Computed values

We ran hybrid DFT (HSE06) on a Si atom (bonded to 4 O at 1.62 to 1.65 Å; 2.8 Å from the defect's centre; 1.1 Å into the amorphous SiO2 from the interface) at an O vacancy with added H (charge +1; 1.0 Å into the amorphous InGaZnO4 from the interface) in a stack of amorphous SiO₂ on an amorphous InGaZnO₄ substrate (structural model 2) (remark: one small model of the interface; includes a wider rearrangement of the stack) and found that its ground-state IAO charge of Si is 1.78 e.
We ran ωB97M-V//r2SCAN+rVV10 on the reaction O-H* + O-Hf(NEtMe)3* → (O)2Hf(NEtMe)2* + HNEtMe (later ligand exchange; following O-H* + Hf(NEtMe)4 → O-Hf(NEtMe)3* + HNEtMe; the grafted Hf is bonded to one O and one OH of the surface) on α-cristobalite SiO2(101) with 4.9 single silanols per nm² (1.63 nm² cell) (remark: r2SCAN+rVV10 missed its lab check on barriers) and found that its E_act, greatest rise from an energy minimum to a first-order saddle point is 0.07 eV.